Simulation summary

formula  space group  method  enthalpy of formation [eV atom⁻¹]
LiMgPdSi  F-43m, #216  r²SCAN  -0.5